First-principles data

Within AM05, a S dopant on a N site (site 6 of 8) in Nb3Ta4ZrN8 (#156) (doped with 12.5% sulfur) is found to have a density of states within about 0.4 eV of the Fermi energy of 0.356 states/eV per atom.
A Sn dopant on a Pb site in PbAu2Yb2 (#127) (1 in every 6 substituted) was studied in HSE06, where its density of states within about 0.4 eV of the Fermi energy equals 0.376 states/eV per atom.
A neutral vacancy on the Al sublattice (site 2 of 3) in Al4ZnCu3La2 (#115) (30 atoms/cell) was studied in HSE06, where its density of states within about 0.4 eV of the Fermi energy equals 0.476 states/eV per atom.
A neutral Si antisite on the Ge site in Ag2CaGeSi (#107) (25 atoms/cell) was studied in GGA-PBEsol, where its density of states within about 0.4 eV of the Fermi energy equals 0.309 states/eV per atom.
Within WC, Sn8AgCu (#21) is found to have a density of states within about 0.4 eV of the Fermi energy of 0.455 states/eV per atom.
Within GGA-PBEsol, a Zn dopant on a Pt site (next to 4 Ag and 8 Pt) in AgPt6Zr (#123) (doped with 16.7% zinc) is found to have a density of states within about 0.4 eV of the Fermi energy of 0.414 states/eV per atom.
Within vdW-DF3-opt1, CuBa2O3 (#71) is found to have a density of states within about 0.4 eV of the Fermi energy of 0.127 states/eV per atom.
Within HSE06, Al3Ru6NbTi2 (#164) is found to have a density of states within about 0.4 eV of the Fermi energy of 0.563 states/eV per atom.